cubic perovskite PbHfO3 / r2SCANh / electronic permittivity: 5.67 / lowest optical vibration at Γ: -122 cm⁻¹ / highest vibration at Γ, with the longitudinal shift: 698 cm⁻¹
Cd2B9N9 in P-6, No. 174 / r2SCAN, for the best-conducting or the mean polarisation (remark: above a zero of ε1 at 1.80 eV that is too damped to count) / energy of the lowest plasmon for the best-conducting or the mean polarisation: 2.70 eV
Sb2O2ClF in P-1, No. 2 / r2SCAN+rVV10 / bulk modulus: 25 GPa
MgTiSb2O8 in Cmm2, No. 35, temperature: 300, grain: 20 / Boltzmann equation in PET-MAD, on a structure that the potential relaxed and DFT didn't / mean lattice thermal conductivity in grains of 20 nm at 300 K by the Boltzmann equation in a learned potential: 5.94 W/(m K)
LiSi7B6 in Cmce, No. 64, compare: mixture / RPBE against the same mixture relaxed again / energy in RPBE above the mixture of its competing phases: 52 meV per atom
KBiCl4 in P-1, No. 2 / DD-r2SCANH with spin-orbit coupling / calculated band gap: 4.8 eV
CuMn3N4 in I4/mmm, No. 139 / r2SCAN / shear modulus: 111 GPa / Young's modulus: 285 GPa
Pb6ZrO8 in P21/c, No. 14 / r2SCAN / volume: 20 Å³ per atom
NaVWO6 in Cc, No. 9 / DD-r2SCANH with spin-orbit coupling / calculated band gap: 4.1 eV
Zr6PtPb2 in P-62m, No. 189 / r2SCAN / shear modulus: 51 GPa / Young's modulus: 132 GPa
K3Nb3O6(BO3)2 in P31m, No. 157 / r2SCAN / calculated band gap: 2.9 eV
2H-CuFeO2 in P63/mmc, No. 194, double counting: following, kelvin: 600 / PBEsol+DMFT at 600 K / magnetic ions' share of the states at the poorer edge of the gap by DMFT, taken as 0 if there is no gap or a wide band sets it: 8 %
zinc-blende BeS in F-43m / r2SCAN+rVV10 / volume: 14 Å³ per atom
Sr3SnS4 in I-43m, No. 217 / HSE06 / calculated least direct gap: 1.58 eV
BeIn4Se7 in C2, No. 5 / r2SCAN / density: 5.13 g/cm³ / energy above competing phases: 8 meV/atom / cohesive energy: 3.32 eV/atom
ScTiTaMoC4 in P63mc, No. 186 / r2SCAN / formation energy: -0.7 eV per atom